Calculated properties

| compound | system | functional | remark | harmonic normal-mode frequency [cm^-1] |
|---|---|---|---|---|
| clean Si(001)-2×1 | band of the symmetric Ge-H stretch of GeH3 bonded to Ge (one mode per cell) at the reacting site after the step GeH4(g) → GeH3* + H* (at neighbouring atoms of two dimers in one row (bare Si and bare Ge)), 2.4 nm² cell | rev-vdW-DF2 | the product may have lower forms | 2043 |
| a-SiO2 surface at a coverage of 4.1 OH/nm² | band of the O-H stretch of weakly hydrogen-bonded OH bonded to Si (one mode per cell) at the reacting site before the step O-H* + O-Hf(NEtMe)3* → (O)2Hf(NEtMe)2* + HNEtMe (earlier: Hf(NEtMe)4 binds at O-H and loses NEtMe as HNEtMe), 1.5 nm² supercell | PBEsol | such values missed their lab check in r2SCAN+rVV10; one small patch, and a learned potential made the glass | 3605 |